Calculated properties

TASK gives wurtzite BeSe an onset of strong absorption (10 per μm) of 6.211 eV, a reflectance at 589 nm of 15.04 %, a refractive index at 589 nm of 2.267, an extinction coefficient at 589 nm of 0.000, a refractive index at 193 nm of 3.708 and an extinction coefficient at 193 nm of 0.365. PBEsol predicts that SiO2 (space group Ibam) has an onset of strong absorption (10 per μm) of 7.595 eV, a reflectance at 589 nm of 5.137 %, a refractive index at 589 nm of 1.586, an extinction coefficient at 589 nm of 0.000, a refractive index at 193 nm of 1.790 and an extinction coefficient at 193 nm of 0.002. In the lab, SiO2 (amorphous) shows a refractive index of 1.46 (glass). TPSSh predicts that In4Al2P2SbAs3 (space group Pm) has an onset of strong absorption (10 per μm) of 2.388 eV, a reflectance at 589 nm of 32.33 %, a refractive index at 589 nm of 3.619, an extinction coefficient at 589 nm of 0.243, a refractive index at 193 nm of 1.415 and an extinction coefficient at 193 nm of 2.590. mBJ predicts that Rh4Bi3PS4 (space group R3) has an onset of strong absorption (10 per μm) of 1.216 eV, a reflectance at 589 nm of 49.29 %, a refractive index at 589 nm of 4.087, an extinction coefficient at 589 nm of 2.522, a refractive index at 193 nm of 1.371 and an extinction coefficient at 193 nm of 1.721. r2SCAN gives CsNa2AgO2 (space group Fmmm) an onset of strong absorption (10 per μm) of 3.260 eV, a reflectance at 589 nm of 13.26 %, a refractive index at 589 nm of 2.145, an extinction coefficient at 589 nm of 0.000, a refractive index at 193 nm of 1.097 and an extinction coefficient at 193 nm of 1.324. vdW-DF2 predicts that Mg4Se3O (space group Pm-3m) has an onset of strong absorption (10 per μm) of 3.257 eV, a reflectance at 589 nm of 20.62 %, a refractive index at 589 nm of 2.660, an extinction coefficient at 589 nm of 0.088, a refractive index at 193 nm of 2.329 and an extinction coefficient at 193 nm of 1.825. r2SCAN+rVV10 predicts that CoCuC8N12 (space group Cmmm) (remark: not the ground state) has an onset of strong absorption (10 per μm) of 3.918 eV, a reflectance at 589 nm of 10.77 %, a refractive index at 589 nm of 1.977, an extinction coefficient at 589 nm of 0.002, a refractive index at 193 nm of 1.793 and an extinction coefficient at 193 nm of 1.459. HSE06 gives ScNbO4 (space group Cmcm) an onset of strong absorption (10 per μm) of 6.191 eV, a reflectance at 589 nm of 9.998 %, a refractive index at 589 nm of 1.925, an extinction coefficient at 589 nm of 0.000, a refractive index at 193 nm of 2.765 and an extinction coefficient at 193 nm of 0.312. r2SCAN gives selenium substituting for sulfur in MgSO4 (space group I-4) (site fraction 1/4) an onset of strong absorption (10 per μm) of 6.977 eV, a reflectance at 589 nm of 3.496 %, a refractive index at 589 nm of 1.460, an extinction coefficient at 589 nm of 0.000, a refractive index at 193 nm of 1.635 and an extinction coefficient at 193 nm of 0.001. rev-vdW-DF2 gives Zr2TiS3Se3 (space group R3) an onset of strong absorption (10 per μm) of 1.048 eV, a reflectance at 589 nm of 40.54 %, a refractive index at 589 nm of 2.317, an extinction coefficient at 589 nm of 2.141, a refractive index at 193 nm of 1.482 and an extinction coefficient at 193 nm of 1.762. TASK gives BaSrMgH6 (space group P3m1) an onset of strong absorption (10 per μm) of 5.099 eV, a reflectance at 589 nm of 9.794 %, a refractive index at 589 nm of 1.911, an extinction coefficient at 589 nm of 0.000, a refractive index at 193 nm of 2.391 and an extinction coefficient at 193 nm of 1.062. HSE06 gives SnSO (space group P213) an onset of strong absorption (10 per μm) of 2.425 eV, a reflectance at 589 nm of 26.27 %, a refractive index at 589 nm of 3.060, a refractive index at 193 nm of 3.045 and an extinction coefficient at 193 nm of 0.821.